First-principles data

According to r2SCAN+rVV10, a freestanding (0001)-oriented film of wurtzite ZnO (P63mc, 7 cation layers thick) (2×2 supercell, 2 OH⁻ adsorbed on the positive surface and as many H⁺ on the negative surface per 36 Å² cell) (remark: not checked against measurements) has a d_1,2 (cation layers numbered from the P+ surface) of 2.623 Å, a d_2,3 (cation layers numbered from the P+ surface) of 2.603 Å, a d_3,4 (cation layers numbered from the P+ surface) of 2.608 Å, a d_4,5 (cation layers numbered from the P+ surface) of 2.608 Å, a d_5,6 (cation layers numbered from the P+ surface) of 2.609 Å and a d_6,7 (cation layers numbered from the P+ surface) of 2.615 Å.